First-principles data

| Formula | Symmetry | Case | Theory | Remark | Result |
|---|---|---|---|---|---|
| Cu2TlAlSeS3 | P1 | - | rev-vdW-DF2 | doubtful: it includes the strain energy of another functional's geometry | alloy formation enthalpy from the I-4 parent compounds Cu2TlAlSe4 and Cu2TlAlS4 2.387 meV atom⁻¹ |
| In3GaAs3Sb | Cm, monoclinic | - | PET-OMat-S (machine-learned potential) | - | Debye temperature (elastic) 236.2 K |
| Al2PAs | Pmc21, orthorhombic | - | HSE06 | - | calculated minimum direct band gap 2.504 eV |
| tungsten dinitride (WN2) | Fd-3m, cubic | - | r2SCAN | without LO-TO splitting | highest-frequency Γ mode without LO–TO splitting 1251 cm⁻¹ |
| Ba3Sc3Ge2SbO14 | P321 | - | HSE06 | - | calculated E_gap 5.2 eV |
| AlNbTaTi | F-43m, cubic | - | SOGGA | - | formation energy -0.1 eV per atom |
| Ir7Ni | Fm-3m, cubic | - | PBEsol | - | calculated E_gap 0.0 eV |
| Pd9Fe2Hf | P-3m1, trigonal | - | PBEsol+SOC | not the ground state | total magnetic moment per atom 0.7 μB per atom |
| IrMo2Si3 | P4/mmm, tetragonal | - | HSE06 | - | incompressibility 253 GPa |
| GaAlInP3 | Cc, monoclinic | - | r2SCAN | doubtful | electron effective mass 0.37 m_0 |
| SnGe7C4 | P3m1, trigonal | uniaxial strain ∥ [11-20]: +1% | PBEsol | - | mean density of states in a window of roughly ±0.4 eV centred on EF 0.169 states/eV per atom; ΔE vs. the undeformed cell 0.865 meV atom⁻¹; tension-positive uniaxial stress 1.683 GPa |
| Au3Rh | Pm-3m | - | HSE06 | without LO-TO splitting | highest-frequency Γ mode without LO–TO splitting 176 cm⁻¹ |
| VAlGaInAs4 | Pm, monoclinic | uniaxial strain ∥ [100]: +0.8% | LDA | - | calculated E_gap 0.0 eV |
| BAl3N2P2 | P3m1, trigonal | - | r2SCAN | - | softest optical mode frequency at q = 0 (negative if unstable) -369.6 cm⁻¹ |
| Mn2Ge | P63/mmc, hexagonal | [0001]–[11-20] shear strain: +1.5% | HISS | - | mean density of states in a window of roughly ±0.2 eV centred on EF 0.458 states/eV per atom; spin polarisation in the vicinity of the Fermi level -38.98 %; maximum local spin moment 4.504 μB |
| rock-salt tin selenide | Fm-3m, cubic | under uniaxial strain of -4.5% in the [111] direction, other dimensions fixed | PET-OMat-S (machine-learned potential) | without LO-TO splitting | highest-frequency Γ mode without LO–TO splitting 54 cm⁻¹ |
| KSrSCl | R3m | - | PET-OMat-S (machine-learned potential) | - | Voigt–Reuss–Hill shear modulus 14.32 GPa; VRH Young's modulus 35.82 GPa; elastic stiffness c11 48.53 GPa; elastic stiffness c12 14.95 GPa; elastic stiffness c13 13.79 GPa; elastic stiffness c33 35.70 GPa |
| Pd2Ti | I4/mmm, tetragonal | - | MACE-MPA-0 (machine-learned potential) | without LO-TO splitting | highest-frequency Γ mode without LO–TO splitting 201 cm⁻¹ |
| Hg2MgS3 | Cmc21, orthorhombic | - | r2SCAN | - | calculated E_gap 1.1 eV |
| Cd5S3Te2 | I-4m2, tetragonal | uniaxial strain ∥ [001]: -1.5% | r2SCAN | - | volume per atom 29 Å3/atom |
| SnSi5 | I-4m2, tetragonal | - | WC | doubtful: the gap is so narrow that the bands may be inverted | hole effective mass (harmonic mean over directions) 0.175 m_0 |
| BiTl2OF5 | I4mm, tetragonal | - | r2SCAN | - | formation energy -1.8 eV per atom |
| Bi3Sn2Hf4Sb3 | Fmm2, orthorhombic | - | MACE-MPA-0 (machine-learned potential) | - | incompressibility 86 GPa |
| Cu2LaBaSb2 | P-3m1, trigonal | - | PET-MAD-S 1.6 (machine-learned potential) | without LO-TO splitting | highest-frequency Γ mode without LO–TO splitting 182 cm⁻¹ |